Formula & Space group & Functional & Density of electronic states g(E) within roughly 0.2 eV on either side of the Fermi level [states/eV per atom] & Fermi-surface average of v$_{F}$ [10⁵ m/s] & Spin polarisation of the electronic states near the Fermi level [%] & Maximum local spin moment [μB] \\
\hline
MnNbP$_{2}$ & No. 164 & rSCAN & 0.574 & 3.659 & -29.99 & 2.724 \\